Sc4Rh2Ga(0001) surface (No. 166), slab thickness = 7.3 Å / PBEsol+DMFT / highest long-lived on-site d-electron moment in the paramagnetic (PM) phase 0.030 μB / largest instantaneous d-shell magnetic moment 1.187 μB / quasiparticle mass enhancement factor m*/mb 1.014
MgZn6O7 (No. 146), neutral H_i center, periodic cell with 28 atoms / DFT-HSE06 / calculated widest gap in the density of states around EF 2.464 eV / calculated E_LUMO − E_HOMO 0.000 eV
Mg2ScCu9 (No. 12), neutral V_Cu center (site 3 of 3), 36-atom supercell, elemental reference states / DFT-PBEsol / energy of formation 1.16 eV
HfTiN2O (No. 107), vanadium dopant on a Ti site, substituted fraction x = 1/5 / PBEsol+SOC (remark: doubtful: the moment doesn't fit the electron count, so bands are partly filled on this k-mesh) / net magnetic moment of the simulation cell (spin only) 0.778 μB / maximum atom-resolved spin moment 0.629 μB / largest magnitude of the atomic orbital moment μL 0.014 μB
Ba5Ca(101) surface (No. 123), slab thickness = 13.7 Å / vdW-DF-cx / work function Φ 0.64 eV
Ga2AlAsTe2S (No. 8) / DFT (LDA) (remark: doubtful: it includes the strain energy of another functional's geometry) / ΔHf -0.44 eV per atom
ScTi2PtN(100) surface (No. 140), slab thickness = 11.4 Å / r²SCAN+SOC / DOS within ~0.2 eV of EF 0.523 states/eV per atom
SrZrSe3 (No. 62) / DFT-PBEsol / volume per atom 24.9 Å3/atom
CdI2-type SiS2 / HISS / calculated direct band gap 3.337 eV / direction-averaged hole mass mh (harmonic mean) 0.449 mₑ
Zr3Pd5 (No. 123) / DFT-r2SCAN / ΔHf -0.77 eV per atom
CrFeRh14 (P4/mmm), neutral Rh vacancy (site 2 of 5), 32-atom cell, from the pure elements / DFT-r2SCAN / energy of formation 1.58 eV
Ta3Al2C (No. 213), S_C center, substituted fraction x = 1/4 / r²SCAN+rVV10+SOC / substitutional energy 0.62 eV
EuMg2H6 (P4/mmm) / BEEF-vdW / maximum atom-resolved spin moment 6.631 μB
alpha-Sn (Fd-3m), Se substituting for Sn, 1 in 32 / r²SCAN+rVV10 / substitutional energy 0.72 eV
In3Ga3S2Te4 (No. 8), Se_S center (site 1 of 2), substituted fraction x = 1/6 / PET-MAD-S 1.6+D3(BJ) (machine-learned potential) / substitutional energy 0.13 eV
La2H5 (I41/amd), (110) surface, 5.8 Å film / DFT-PBEsol / z_max − z_min of the slab's atomic positions 4.009 angstrom / shortest interatomic contact 2.238 angstrom
ScAg2ZnF7 (No. 44), Cu_Zn center, substituted fraction x = 1/4 / MACE-MPA-0 (machine-learned potential) / substitutional energy 2.49 eV
Cs2ThBr6 (Fm-3m) / PET-OMat-S (machine-learned potential) / ΔHf -2.01 eV per atom
SrAgZn2In (Imm2), (100) surface, 8.7 Å film / DFT-HSE06 / work function Φ 3.33 eV
VMoF6 (No. 123) / DFT-PBEsol (remark: doubtful: two programs disagree under PBEsol) / DOS within ~0.4 eV of EF 0.432 states/eV per atom / spin polarisation near the Fermi level 95.39 %
Sc7CoCl12 (No. 148), Zr_Sc center (next to 5 Cl and 1 Co), substituted fraction x = 1/14 / DFT-HSE06 / calculated widest gap in the density of states around EF 0.781 eV / calculated E_LUMO − E_HOMO 0.781 eV / net magnetic moment of the simulation cell (spin only) 1 μB / maximum atom-resolved spin moment 0.511 μB
Sr5TaSb3O15 (No. 156) / DFT-r2SCAN / direction-averaged hole mass mh (harmonic mean) 1.604 mₑ
Hf5Zr3N8 (No. 10), C_N center (site 1 of 4), 12.5% C doping / DFT-r2SCAN / DOS within ~0.4 eV of EF 0.265 states/eV per atom
Cs2RbGaF6 (No. 225) / vdW-DF2 / calculated widest gap in the density of states around EF 6.252 eV / calculated E_LUMO − E_HOMO 6.252 eV